First-principles data

Crystal	Space group	System	Functional	Result
Ti3C	Immm	dilute Mo solute	r2SCAN	solution energy of Mo relative to its pure element 0.47 eV; heat of solution of molybdenum at its solubility limit 0.73 eV; lattice volume change per dissolved molybdenum atom -2.5 Å³
RuIn15Sb8P8	C2	-	r2SCAN+rVV10	crystallographic density D_x 5.43 g/cm3; ΔE vs. competing phases 102 meV/atom; atomisation energy per atom 3.23 eV/atom; electronic DOS g(E_F) 0.17 per eV per atom
Ni5CaAs2	Immm	-	r2SCAN	ΔH_f -0.41 eV/atom
FeMnB	Fmmm	-	revTPSS	average volume per atom 8.7 Å³ per atom